Simulation summary

Cr2FeAl (F-43m), (110) facet, 4.0 Å film / PBEsol (remark: doubtful) / total magnetic moment per atom 0.5 μ_B/atom
RhMnSe4 (P2/m), sheet, 1 layer / rev-vdW-DF2 / work function φ 5.5 eV
CaSn2Te3 (P-3m1), (10-10) surface, 3.9 Å film / r2SCAN / IP 4.8 eV
MgZn7O8 (C2/m), Ni substituting for Zn (site 1 of 4), 1 in 21 / PBEsol / energy of substitution 1.6 eV